Simulation summary

1. single adatom of Mo at a step of type A (square microfacet) on Cu(111): DFT (PBEsol) (remark: the same calculation in r2SCAN+rVV10 missed its lab check on metal adatoms; the adatom is metastable, as it's lower once it enters or rearranges the surface) Ead at the lower side of the step edge (isolated-atom reference, negative = stable) -3.924 eV